DFT results

We ran vdW-DF-cx on V<sub>3</sub>Cu<sub>4</sub> (space group P6/mmm, No. 191) and found that its calculated band gap is 0.00 eV.